rev-vdW-DF2//r2SCAN+rVV10 gives the α-cristobalite SiO2(101) surface, reconstructed and NH2-decorated, after 3.7 HCl/nm² have adsorbed (1.63 nm^2 surface supercell) (remark: the surface is metastable, as it has a lower form) a vacuum level shift relative to the unmodified surface, referenced to the electrostatic potential deep in the slab of 1.75 eV.
r2SCAN+rVV10 gives the (10-10) face of β-Si3N4, initially adsorbate-free, following HBr uptake of 0.8 molecules/nm² (1.32 nm^2 surface supercell) (remark: a rebuilt layer, which a real surface needn't reach) a vacuum level shift relative to the unmodified surface, referenced to the electrostatic potential deep in the slab of -0.16 eV.